PBEsol+U gives monoclinic FeCl2 (#12) (remark: relaxed again into space group R-3m) an ε_∞ of 3.41 and a lowest zone-centre optical mode frequency of 139 cm-1.
HSE06 hybrid DFT gives TlBa2NbO6 (R-3) an ε_∞ of 4.70, a lowest zone-centre optical mode frequency of -18 cm-1 and a highest zone-centre vibrational frequency including the LO shift of 792 cm-1.
r2SCAN meta-GGA gives tetragonal NaBeP (#129) an ε_∞ of 6.66, a lowest zone-centre optical mode frequency of 161 cm-1 and a highest zone-centre vibrational frequency including the LO shift of 607 cm-1.
HSE06 hybrid DFT gives tetragonal BaSrZr2O6 (#121) an ε_∞ of 4.14, a lowest zone-centre optical mode frequency of -49 cm-1 and a highest zone-centre vibrational frequency including the LO shift of 806 cm-1.
r2SCAN meta-GGA gives H30Si14C6O25 (P1) an ε_∞ of 1.85.
r2SCAN meta-GGA gives monoclinic NaCu3S2 (#12) an ε_∞ of 8.05.
r2SCAN meta-GGA gives triclinic (SeOCl2)2(Cl2) (#2) an ε_∞ of 3.11.
r2SCAN meta-GGA gives triclinic Sc2Hf5O13 (#1) an ε_∞ of 4.61, a lowest zone-centre optical mode frequency of 94 cm-1 and a highest zone-centre vibrational frequency including the LO shift of 753 cm-1.
HSE06 hybrid DFT gives M-YTaO4 (#15) an ε_∞ of 4.07, a lowest zone-centre optical mode frequency of 117 cm-1 and a highest zone-centre vibrational frequency including the LO shift of 846 cm-1.
r2SCAN meta-GGA predicts that orthorhombic LiClO4 (#63) has an ε_∞ of 2.35, a lowest zone-centre optical mode frequency of 97 cm-1 and a highest zone-centre vibrational frequency including the LO shift of 1234 cm-1.
r2SCAN meta-GGA gives cubic Cs2LiAcBr6 (#225) an ε_∞ of 3.00.
PBE+U gives cubic Ba2TaMoO6 (#225) an ε_∞ of 5.42, a lowest zone-centre optical mode frequency of 88 cm-1 and a highest zone-centre vibrational frequency including the LO shift of 782 cm-1.
r2SCAN meta-GGA gives monoclinic Pb3(CO3)2F2 (#5) an ε_∞ of 3.95.